{"formula": "Nb in place of one Mo atom 1.2 Å below the Si-terminated hexagonal MoSi2(10-11) surface", "xc": "r2SCAN+rVV10 on rescaled rev-vdW-DF2 geometries", "remark": "the same calculation in rev-vdW-DF2 missed its lab check on pure metals", "substitution energy of Nb for Mo relative to bulk Nb and bulk Mo [eV]": -0.15, "segregation energy E_seg with respect to the same type of site at a depth of 4.6 Å (negative if this site is favoured) [eV]": 0.01}
{"formula": "substitutional Mo on the Ti site 1.0 Å below the Si-terminated C49-TiSi2(021) surface", "case": "axes a < c < b", "xc": "r2SCAN+rVV10 on rescaled rev-vdW-DF2 geometries", "remark": "the same calculation in rev-vdW-DF2 missed its lab check on pure metals; the real surface would probably be partly covered by its own adatoms", "substitution energy of Mo for Ti relative to bulk Mo and bulk Ti [eV]": 0.70, "segregation energy E_seg with respect to the same type of site at a depth of 4.5 Å (negative if this site is favoured) [eV]": -0.37}
{"formula": "substitutional H at a lattice site 0.7 Å below the stepped Rh(211) surface", "case": "H sits at the side of the vacancy, whose formation is included", "xc": "rev-vdW-DF2", "remark": "this method missed its lab check on pure metals", "substitution energy of H for Rh, H from gaseous ½ H2, Rh returned to solid Rh [eV]": 0.73, "segregation energy E_seg with respect to the same type of site at a depth of 4.5 Å (negative if this site is favoured) [eV]": -1.11}
{"formula": "Hf in place of one N atom 2.1 Å below the TiN(100) surface", "case": "Hf relaxes off the site", "xc": "rev-vdW-DF2", "remark": "this method missed its lab check on pure metals; metastable, as a structure with a displaced host atom lies over 1 eV lower", "replacement energy of N by Hf, with solid Hf as the Hf source and gaseous NH3 minus 3/2 H2 as the N reservoir [eV]": 11.72, "segregation energy E_seg with respect to the same type of site at a depth of 4.3 Å (negative if this site is favoured) [eV]": 0.44}
{"formula": "K on Ru's site in amorphous Ru70Ta30", "case": "mean over sites", "xc": "r²SCAN", "remark": "not checked against measurements; a learned potential made the glass", "substitution energy with bulk K and bulk Ru as reference states [eV]": 5.40}
{"formula": "N-terminated ε-TaN(10-11) surface with one N atom 4.8 Å below it replaced by Br", "xc": "BEEF-vdW on rescaled rev-vdW-DF2 geometries", "remark": "the same calculation in rev-vdW-DF2 missed its lab check on pure metals", "substitution energy of Br for N, Br from gaseous HBr minus ½ H2, N returned to gaseous NH3 minus 3/2 H2 [eV]": 7.64}
{"formula": "Pd-doped Mo(100) (one substitutional dopant, site 4.6 Å below the surface)", "xc": "RPBE on rescaled rev-vdW-DF2 geometries", "remark": "the same calculation in rev-vdW-DF2 missed its lab check on pure metals", "substitution energy of Pd for Mo relative to bulk Pd and bulk Mo [eV]": 0.84}
{"formula": "substitutional Zr at the Co site 2.1 Å below the Al/Co-terminated CoAl(110) surface", "xc": "BEEF-vdW on rescaled rev-vdW-DF2 geometries", "remark": "the same calculation in rev-vdW-DF2 missed its lab check on pure metals", "E_sub (Zr from Zr(s), Co to FM Co(s)) [eV]": 1.27, "segregation energy E_seg with respect to the same type of site at a depth of 4.1 Å (negative if this site is favoured) [eV]": -1.47}
{"formula": "Pd in place of one Si atom 4.2 Å below the Ru/Si-terminated CsCl-type RuSi(110) surface", "xc": "BEEF-vdW on rescaled rev-vdW-DF2 geometries", "remark": "the same calculation in rev-vdW-DF2 missed its lab check on pure metals", "substitution energy of Pd for Si relative to bulk Pd and bulk Si [eV]": 2.30}
{"formula": "Sc-doped Pt(111) (one substitutional dopant, site 2.3 Å below the surface)", "xc": "RPBE on rescaled rev-vdW-DF2 geometries", "remark": "the same calculation in rev-vdW-DF2 missed its lab check on pure metals", "substitution energy of Sc for Pt relative to bulk Sc and bulk Pt [eV]": -4.49, "segregation energy E_seg with respect to the same type of site at a depth of 4.6 Å (negative if this site is favoured) [eV]": -0.38}
{"formula": "Hf on Zr's site in amorphous Zr41Si11N48", "case": "mean over sites", "xc": "r²SCAN", "remark": "not checked against measurements; a learned potential made the glass", "substitution energy with bulk Hf and bulk Zr as reference states [eV]": -0.12}
{"formula": "Ga in place of one Ti atom 0.4 Å below the Si/Ti-terminated TiSi(210) surface", "case": "axes b < c < a", "xc": "BEEF-vdW on rescaled rev-vdW-DF2 geometries", "remark": "the same calculation in rev-vdW-DF2 missed its lab check on pure metals", "ΔE_sub (Ga from GaH3(g) − 3/2 H2(g), Ti to Ti(s)) [eV]": 0.19, "segregation energy E_seg with respect to the same type of site at a depth of 5.1 Å (negative if this site is favoured) [eV]": -2.03}
{"formula": "one Ni atom in Ru(10-11) (substitutional site, top surface layer)", "xc": "RPBE on rescaled rev-vdW-DF2 geometries", "remark": "the same calculation in rev-vdW-DF2 missed its lab check on pure metals", "Ni-for-Ru replacement energy (reference states: ferromagnetic solid for Ni, elemental solid for Ru) [eV]": -0.25, "segregation energy E_seg with respect to the same type of site at a depth of 4.4 Å (negative if this site is favoured) [eV]": -0.59}
{"formula": "one Nb atom in Al(111) (substitutional site, top surface layer)", "xc": "rev-vdW-DF2", "remark": "this method missed its lab check on pure metals", "substitution energy of Nb for Al relative to bulk Nb and bulk Al [eV]": -0.31, "segregation energy E_seg with respect to the same type of site at a depth of 4.7 Å (negative if this site is favoured) [eV]": 0.83}
{"formula": "one Cu atom in Ti(0001) (substitutional site, top surface layer)", "xc": "rev-vdW-DF2", "remark": "this method missed its lab check on pure metals; magnetic, but relaxed without spin", "substitution energy of Cu for Ti relative to bulk Cu and bulk Ti [eV]": -0.41, "segregation energy E_seg with respect to the same type of site at a depth of 4.5 Å (negative if this site is favoured) [eV]": -0.42}
{"formula": "substitutional Zn at the Ti site 1.1 Å below the Si/Ti-terminated Ti5Si3(0001) surface", "case": "Zn relaxes off the site", "xc": "BEEF-vdW on rescaled rev-vdW-DF2 geometries", "remark": "the same calculation in rev-vdW-DF2 missed its lab check on pure metals", "substitution energy of Zn for Ti relative to bulk Zn and bulk Ti [eV]": 1.74, "segregation energy E_seg with respect to the same type of site at a depth of 3.8 Å (negative if this site is favoured) [eV]": 0.12}
{"formula": "Ti in place of one Al atom 2.9 Å below the Al-terminated NiAl(100) surface", "xc": "RPBE on rescaled rev-vdW-DF2 geometries", "remark": "the same calculation in rev-vdW-DF2 missed its lab check on pure metals; the clean slab may be magnetic", "substitution energy of Ti for Al relative to bulk Ti and bulk Al [eV]": 0.35}
{"formula": "Be on Ti's site in amorphous Ti47N33O20", "case": "mean over sites", "xc": "RPBE on r2SCAN geometries", "remark": "not checked against measurements; a learned potential made the glass", "substitution energy with bulk Be and bulk Ti as reference states [eV]": 1.55}
{"formula": "Ti at an Cu site in a-Cu50Zr50", "case": "mean over sites", "xc": "RPBE on r2SCAN geometries", "remark": "not checked against measurements; a learned potential made the glass", "substitution energy with bulk Ti and bulk Cu as reference states [eV]": 0.76}
{"formula": "substitutional Sc at the Si site 1.9 Å below the Co/Si-terminated CoSi2(110) surface", "xc": "BEEF-vdW on rescaled rev-vdW-DF2 geometries", "remark": "the same calculation in rev-vdW-DF2 missed its lab check on pure metals", "substitution energy of Sc for Si relative to bulk Sc and bulk Si [eV]": 0.22, "segregation energy E_seg with respect to the same type of site at a depth of 3.8 Å (negative if this site is favoured) [eV]": 0.00}
{"formula": "Si-terminated TaSi2(10-12) surface with one Si atom at 0.4 Å depth replaced by H", "case": "H sits at the side of the vacancy, whose formation is included", "xc": "rev-vdW-DF2", "remark": "this method missed its lab check on pure metals", "substitution energy of H for Si, H from gaseous ½ H2, Si returned to solid Si [eV]": 0.37, "segregation energy E_seg with respect to the same type of site at a depth of 4.2 Å (negative if this site is favoured) [eV]": -2.00}
{"formula": "Y at an W site in a-Ni55W45", "case": "mean over sites", "xc": "r²SCAN", "remark": "not checked against measurements; a learned potential made the glass; only 1 site gave a value", "substitution energy with bulk Y and bulk W as reference states [eV]": 0.39}
{"formula": "La on Ru's site in amorphous Ru72B28", "case": "mean over sites", "xc": "r²SCAN", "remark": "not checked against measurements; a learned potential made the glass", "substitution energy with bulk La and bulk Ru as reference states [eV]": 1.16}
{"formula": "Y on W's site in amorphous Ru46W28N26", "case": "mean over sites", "xc": "r²SCAN", "remark": "not checked against measurements; a learned potential made the glass; only 2 sites gave a value", "substitution energy with bulk Y and bulk W as reference states [eV]": -1.45}